Calculated properties

Ba2InO3F(1 0 0) surface [P4/nmm], 6.2 Å thick layer by PBEsol → IP 4.1 eV
beta-Ge3N4 [P63/m], (10-10) surface, 13.9 Å film by HSE06 → IP 7.7 eV
KTaO3 (potassium tantalate) [C2/c], (1 1 0) facet, 7.8 Å thick layer by vdW-DF → IP 4.9 eV
Pb4CdS3Se2(1 0 0) surface [I4mm], 8.4 Å thick layer by r2SCAN → IP 4.9 eV
InGaAsSb [Cm], (010) surface, 8.6 Å film by sX-LDA → IP 5.2 eV
ordered MoS0.5Se0.5Te, neutral point defect V_Te (site 2 of 2) in a sheet, calculated in a cell of 36 atoms by N12-SX (remark: doubtful) → IP 5.4 eV
CaAl2Te4(1 0 0) surface [I422], 16.0 Å thick layer by PBEsol → IP 5.5 eV
KTlCl2 [R3m], (11-20) surface, 6.5 Å film by PBEsol → IP 5.6 eV
In2Al3P3Sb2 [R3m], (11-20) surface, 8.3 Å film by HSE06 → IP 5.3 eV
Cs2Po5(0 0 1) surface [C2/m], 15.9 Å thick layer by HSE06 → IP 3.5 eV
ZnSiSb2(1 1 0) surface [I-42d], 10.7 Å thick layer by r2SCAN+D4 → IP 4.9 eV
AuAsO3(1 0 0) surface [C2/m], 4.8 Å thick layer by r2SCAN → IP 6.6 eV
FrLuSe2, (11-20) film, about 8 Å thick (on the ordered crystal's own axes), with Rb for the outermost Fr by r2SCAN → IP 4.5 eV
BiSeBr, S substituting for Se in a sheet, 1 in 12 by HSE06 (remark: doubtful) → IP 6.8 eV
LaTlSSe(11-20) surface [R3m], 4.3 Å thick layer by HSE06 → IP 5.4 eV
Pb4SnS5(1 1 0) surface [I4/m], 13.1 Å thick layer by HISS → IP 4.9 eV